Simulation summary

monoclinic Ca8NiAg2 in No. 12 was studied in r2SCAN, where its nearest-neighbour bond length d(Ca–Ni) equals 2.76 angstrom and its nearest-neighbour bond length d(Ca–Ag) equals 3.04 angstrom. tetragonal CsKLi2Te2 in No. 99 was studied in r2SCAN+rVV10 shifted to the HSE06 gap, where its index of refraction at 589 nm for light polarized perpendicular to the c-axis equals 2.24 and its refractive index along the c axis at 589 nm equals 2.25. monoclinic NaCaBeF5 in No. 15 was studied in r2SCAN + spin-orbit coupling, where its spin splitting of the valence band equals 0.00 meV, its coefficient α of the SOC-induced valence-band spin splitting equals 0.00 eV Å, its spin splitting ΔCB equals 0.00 meV and its CB spin-splitting coefficient α equals 0.00 eV Å. Within r2SCAN+rVV10, monoclinic C3H8INO2 in No. 14 is found to have a mh* along c of 4.1 m_e and a hole effective mass along the b axis of 11 m_e. monoclinic Ca3Th2PuP6 in No. 12 was studied in r2SCAN+rVV10, where its electron density-of-states effective mass equals 5.6 m_e, its effective density of states for electrons at T = 300 K equals 3.3e+20 per cm³, its energy separation to the next conduction band of the same spin equals 0.04 eV, its mh* equals 0.97 m_e, its mh* (DOS) equals 0.95 m_e and its 300 K effective density of valence-band states NV equals 2.3e+19 per cm³. Within r2SCAN, trigonal Ta3W4Mo2 in No. 164 is found to have a nearest-neighbour bond length d(W–Mo) of 2.73 angstrom, a nearest-neighbour bond length d(Ta–W) of 2.75 angstrom and a W–W nearest-neighbor distance of 2.76 angstrom. Within r2SCAN, orthorhombic SrNiIn in No. 62 is found to have a reflectivity for light of wavelength 450 nm of 53 %, a reflectivity for light of wavelength 550 nm of 57 %, a reflectivity for light of wavelength 633 nm of 54 % and a reflectivity for light of wavelength 650 nm of 55 %. YPd6Ge in P4/mmm was studied in r2SCAN, where its spectral position of the reflectivity minimum equals 430 nm and its reflectance at the dip equals 54 %. Within r2SCAN, orthorhombic Ca2ZnSn in No. 38 is found to have a bare Drude plasma energy of 2.91 eV, a minimum unscreened plasma energy over polarizations of 2.58 eV, a lowest plasmon energy of 11.34 eV, a −Re(ε)/Im(ε) at a wavelength of 633 nm of 0.27, a solar absorptance at zero transmittance of 52 % and a visible light transmittance of a 10 nm film of 42 %. Within r2SCAN+rVV10, tetragonal Rb2Li2SeS in No. 99 is found to have an average electron effective mass of 0.33 m_e. tetragonal Ca3Zn(SeO3)4 in No. 88 was studied in r2SCAN, where its Vzz(Zn) equals -0.97 ×10²¹ V/m², its (Vxx − Vyy)/Vzz at the Zn site equals 0.00, its Zn quadrupolar coupling magnitude equals 2.87 MHz, its highest Zn NQR frequency equals 0.861 MHz, its Vzz(Se) equals -34.9 ×10²¹ V/m² and its (Vxx − Vyy)/Vzz at the Se site equals 0.08. Within r2SCAN, Sn-119 Mossbauer data on monoclinic Ag3SnAs7 in No. 11 is found to have a Sn IS vs. CaSnO3 or SnO2 of 2.03 mm/s, a quadrupolar splitting for Sn of 0.92 mm/s, a Vzz(Sn) of -10.8 ×10²¹ V/m² and a (Vxx − Vyy)/Vzz at the Sn site of 0.43. Within r2SCAN, tetragonal PdAg5Au4 in No. 123 is found to have a C11 of 175 GPa, a C12 of 95.4 GPa, a C13 of 120 GPa, a C33 of 153 GPa, a C44 of 45.0 GPa and a C66 of 20.1 GPa. Within r2SCAN+rVV10, C10H15Cl2N3Zn in P-1 is found to have a 2p orbital population per N atom (occupied states) of 3.7, a N 2p-band center vs. VBM (occupied states) of -4.45 eV, a 1s orbital population per H atom (occupied states) of 0.7, a H 1s-band center vs. VBM (occupied states) of -5.51 eV, a 3d orbital population per Zn atom (occupied states) of 10 and a Zn 3d-band center vs. VBM (occupied states) of -4.62 eV. trigonal CrFeGaC in No. 164 was studied in r2SCAN, where its V/N equals 11 Å3/atom. monoclinic Ba(VO)2(HSeO3)2(SeO3)2 in No. 14 was studied in r2SCAN+U, where its 4p orbital population per Se atom (occupied states) equals 2.0, its Se 4p-band center vs. VBM (occupied states) equals -6.01 eV, its 2p orbital population per O atom (occupied states) equals 4.8 and its O 2p-band center vs. VBM (occupied states) equals -3.87 eV.